DFT results

Q: What does r2SCAN meta-GGA give for LaOsIrB2 (Fdd2, orthorhombic)?
A: The shear modulus G is 66 GPa and the Young's modulus E is 178 GPa.

Q: What does r2SCAN+rVV10 give for CsNaLa2O4 (P-1, triclinic)?
A: The shear modulus G is 28 GPa and the Young's modulus E is 73 GPa.

Q: What does r2SCAN meta-GGA give for MgZr2In5 (I4/mmm, tetragonal)?
A: The shear modulus G is 39 GPa and the Young's modulus E is 102 GPa.

Task: estimate the r2SCAN meta-GGA result for praseodymium niobate (C2/c, monoclinic).
Answer: shear modulus G 40 GPa and Young's modulus E 108 GPa

Task: estimate the r2SCAN+rVV10 result for Nd3Cu3Sb4 (I-43d, cubic).
Answer: shear modulus G 56 GPa and Young's modulus E 137 GPa

Task: estimate the r2SCAN meta-GGA result for LiCoNiSi (F-43m, cubic) (spin-unpolarized).
Answer: shear modulus G 109 GPa and Young's modulus E 271 GPa

Task: estimate the r2SCAN meta-GGA result for NiSn (P63/mmc).
Answer: shear modulus G 55 GPa and Young's modulus E 145 GPa

Q: What does DFT (PBE) give for YPdGa2 (Cmcm, orthorhombic)?
A: The shear modulus G is 48.7 GPa and the Young's modulus E is 125 GPa.